Calculated properties

We ran LAK on r2SCAN geometries on an O atom (bonded to 4 In; 3.53 Å from the defect) at interstitial H (charge +1; as a hydroxyl; nearest metals In at 2.6 Å, Ga at 2.7 Å, In at 2.7 Å, In at 3.3 Å and In at 3.4 Å) in amorphous multicomponent oxide with In, Ga and Zn cations in a mole ratio of 10:1:1 (remark: such values missed their lab check; a learned potential made the glass; includes a lasting rearrangement of the glass) and found that its ¹⁷O quadrupole coupling constant (C_Q) is -2.55 MHz.
We ran r2SCAN with semicore states on an O atom (bonded to 1 In, 1 Ga and 1 Zn at 1.84 to 2.08 Å) in amorphous multicomponent oxide with In, Ga and Zn cations in a mole ratio of 1:4:1 (undefected host, quenched structure no. 6) (remark: such values missed their lab check; a learned potential made the glass) and found that its ¹⁷O quadrupole coupling constant (C_Q) is 4.64 MHz.
We ran HSE06 on r2SCAN geometries on an O atom (neighbours In at 2.06 Å (which has 5 O), In at 2.17 Å (6 O), In at 2.20 Å (5 O), In at 2.27 Å (5 O); 2.39 Å from the defect) at an O vacancy holding one H (charge +1; as H on metal; the missing O was bonded to 4 In; nearest metals In at 1.9 Å, In at 2.1 Å, In at 2.4 Å, In at 2.6 Å and In at 3.3 Å) in a-In-Zn-O (cation ratio In:Zn = 2:1) (remark: such values missed their lab check; a learned potential made the glass) and found that its ¹⁷O quadrupole coupling constant (C_Q) is 2.27 MHz and its quadrupolar asymmetry parameter ηQ is 0.10.
We ran r2SCAN with semicore states on an O atom (bonded to 3 In at 2.03 to 2.06 Å) in amorphous In₂O₃ (undefected host, quenched structure no. 6) (remark: such values missed their lab check; a learned potential made the glass) and found that its ¹⁷O quadrupole coupling constant (C_Q) is 4.62 MHz.
We ran DFT (r2SCAN) on an O atom (bonded to 1 Ga and 3 Zn; 2.81 Å from the defect) at an O vacancy with one H 4.0 Å away (charge -1; as H on metal; the missing O was bonded to 2 Ga and 2 Zn; the metals nearest to the vacant site are Ga at 1.3 Å, Zn at 1.8 Å, Zn at 2.1 Å, Zn at 3.2 Å and Zn at 3.4 Å) in a-Ga-Zn-O (cation ratio Ga:Zn = 1:1) (remark: such values missed their lab check; a learned potential made the glass; metals trap two of the electrons) and found that its ¹⁷O quadrupole coupling constant (C_Q) is 2.57 MHz and its quadrupolar asymmetry parameter ηQ is 0.37.
We ran LAK on r2SCAN geometries on an O atom (of a hydroxyl; neighbours Zn at 2.10 Å (which has 5 O), In at 2.21 Å (4 O), In at 2.30 Å (6 O); H at 0.968 Å; 0.97 Å from the defect) at interstitial H (charge -1; as a hydroxyl; nearest metals Zn at 2.4 Å, Zn at 2.7 Å, In at 2.7 Å, In at 2.9 Å and In at 2.9 Å) in amorphous multicomponent oxide with In, Ga and Zn cations in a mole ratio of 3:1:1 (remark: such values missed their lab check; a learned potential made the glass; metals trap two of the electrons, and in HSE06 such forms are almost never as stable as charge +1; includes a lasting rearrangement of the glass) and found that its ¹⁷O quadrupole coupling constant (C_Q) is -6.59 MHz and its quadrupolar asymmetry parameter ηQ is 0.23.
When an O atom (bonded to 3 In and 1 Zn; 2.47 Å from the defect) at an O vacancy holding one H (charge +1; as H on metal; the missing O was bonded to 3 In; nearest metals In at 2.0 Å, In at 2.0 Å, In at 2.2 Å, Zn at 3.3 Å and In at 3.6 Å) in amorphous In-Zn oxide (In:Zn = 5:1) is calculated with HSE06 on r2SCAN geometries (remark: such values missed their lab check; a learned potential made the glass), the ¹⁷O quadrupole coupling constant (C_Q) is -2.70 MHz.
When an O atom (bonded to 4 In; 2.53 Å from the defect) at an O vacancy (charge +2; the missing O was bonded to 4 In; nearest metals In at 2.4 Å, In at 2.4 Å, In at 2.6 Å, In at 2.7 Å and Ga at 3.3 Å) in amorphous multicomponent oxide with In, Ga and Zn cations in a mole ratio of 3:2:1 is calculated with HSE06 on r2SCAN geometries (remark: such values missed their lab check; a learned potential made the glass; includes a lasting rearrangement of the glass), the ¹⁷O quadrupole coupling constant (C_Q) is 5.09 MHz.
When an O atom (bonded to 1 In and 2 Ga; to 1 In and 3 Ga without the defect; 1.57 Å from the defect) at an O vacancy (charge +2; the missing O was bonded to 3 Ga; nearest metals Ga at 2.2 Å, Ga at 2.2 Å, Ga at 2.8 Å, Ga at 2.9 Å and Ga at 3.5 Å) in a-In-Ga-O (cation ratio In:Ga = 1:1) is calculated with DFT (r2SCAN) (remark: such values missed their lab check; a learned potential made the glass), the ¹⁷O quadrupole coupling constant (C_Q) is 5.56 MHz and the quadrupolar asymmetry parameter ηQ is 0.38.
We ran DFT (r2SCAN) on an O atom (bonded to 3 In; 3.98 Å from the defect) at interstitial H (charge -1; as H on metal; nearest metals In at 1.8 Å, In at 3.1 Å, In at 3.4 Å, In at 3.5 Å and In at 3.5 Å) in amorphous multicomponent oxide with In, Ga and Zn cations in a mole ratio of 4:1:1 (remark: such values missed their lab check; a learned potential made the glass; usually not the lowest form at this charge) and found that its ¹⁷O quadrupole coupling constant (C_Q) is 5.11 MHz and its quadrupolar asymmetry parameter ηQ is 0.29.
When an O atom (bonded to 2 Ga and 1 Zn; 3.33 Å from the defect) at an O vacancy (charge 0; the missing O was bonded to 2 Ga and 1 Zn; nearest metals Ga at 1.6 Å, Zn at 1.8 Å, Ga at 2.3 Å, Ga at 2.5 Å and Zn at 3.4 Å) in amorphous Ga-Zn oxide (Ga:Zn = 2:1) is calculated with HSE06 on r2SCAN geometries (remark: such values missed their lab check; a learned potential made the glass), the ¹⁷O quadrupole coupling constant (C_Q) is 5.50 MHz.
When an O atom (bonded to 2 In and 1 Ga at 1.87 to 2.10 Å) in amorphous In-Ga oxide (In:Ga = 2:1) (defect-free, quenched sample 4) is calculated with LAK on r2SCAN geometries (remark: such values missed their lab check; a learned potential made the glass), the ¹⁷O quadrupole coupling constant (C_Q) is 4.80 MHz.
We ran r2SCAN with semicore states on an O atom (bonded to 1 In, 1 Ga and 2 Zn at 1.89 to 2.15 Å) in amorphous multicomponent oxide with In, Ga and Zn cations in a mole ratio of 2:3:1 (undefected host, quenched structure no. 8) (remark: such values missed their lab check; a learned potential made the glass) and found that its ¹⁷O quadrupole coupling constant (C_Q) is -2.57 MHz.
When an O atom (bonded to 1 In, 1 Ga and 1 Zn at 1.85 to 2.05 Å) in amorphous multicomponent oxide with In, Ga and Zn cations in a mole ratio of 1:3:2 (undefected host, quenched structure no. 8) is calculated with r2SCAN with semicore states (remark: such values missed their lab check; a learned potential made the glass), the ¹⁷O quadrupole coupling constant (C_Q) is 4.97 MHz.
When an O atom (bonded to 1 In and 2 Ga; 2.56 Å from the defect) at an O vacancy (charge +2; the missing O was bonded to 1 In and 2 Ga; nearest metals Ga at 2.1 Å, Ga at 2.4 Å, In at 2.5 Å, Ga at 3.6 Å and Ga at 3.6 Å) in a-In-Ga-O (cation ratio In:Ga = 1:5) is calculated with HSE06 on r2SCAN geometries (remark: such values missed their lab check; a learned potential made the glass; includes a lasting rearrangement of the glass), the ¹⁷O quadrupole coupling constant (C_Q) is 3.26 MHz.
When an O atom (bonded to 1 In and 2 Ga; 2.32 Å from the defect) at interstitial H (charge -1; as H on metal; nearest metals Ga at 1.6 Å, Ga at 1.8 Å, Ga at 2.9 Å, Ga at 3.1 Å and In at 3.2 Å) in a-In-Ga-O (cation ratio In:Ga = 1:2) is calculated with DFT (r2SCAN) (remark: such values missed their lab check; a learned potential made the glass; usually not the lowest form at this charge; includes a lasting rearrangement of the glass), the ¹⁷O quadrupole coupling constant (C_Q) is 5.83 MHz and the quadrupolar asymmetry parameter ηQ is 0.21.